{"compound": "AsSeCl", "space_group": "P3m1", "system": "freestanding sheet, 1 layer", "method": "mTASK", "remark": "doubtful", "CBM depth below vacuum [eV]": 3.32}
{"compound": "BiInO3", "space_group": "Pnma", "system": "(001) surface, 8.4 Å film", "method": "DFT (LDA)", "CBM depth below vacuum [eV]": 3.24}
{"compound": "kermesite (antimony oxysulfide)", "system": "freestanding sheet, 2 layers", "method": "BLYP+D3", "CBM depth below vacuum [eV]": 3.24}
{"compound": "InAlPSb", "space_group": "P3m1", "system": "(11-20) surface, 6.3 Å film", "method": "DFT-HSE06", "CBM depth below vacuum [eV]": 4.24}